Calculated properties

With r²SCAN+U, we obtain for Mg3Cr2O8 (C2221) a mean Bader charge on magnesium atoms of 1.76 e, a mean Bader charge on chromium atoms of 2.14 e and a mean Bader charge on oxygen atoms of -1.20 e.

With r²SCAN, we obtain for LiOsO3 (R-3c) an effective mass of electrons of 0.56 m_e.

Calculations on La8RuCu2 (C2/m) with r²SCAN yield an unscreened intraband plasma energy of 2.46 eV, a minimum principal-axis bare plasma energy ħω_p,min of 1.95 eV, a lowest plasmon frequency of 10.49 eV, a plasmonic quality factor −ε_1/ε_2 at 633 nm of 0.38, an α_s (opaque sample) of 35 % and a T_vis of a 10 nm film of 22 %.

Calculations on Cs2NpO2Se2 (C2/m) with r²SCAN+rVV10 yield a m*_DOS (electrons) of 6.4 m_e, an effective density of states in the conduction band at 300 K of 4e+20 cm^-3, an energy of the next same-spin conduction band above the lowest conduction band of 0.10 eV, an effective hole mass of 3.7 m_e, a m_dh* of 6.5 m_e and a VB effective density of states at 300 K of 4.1e+20 cm^-3.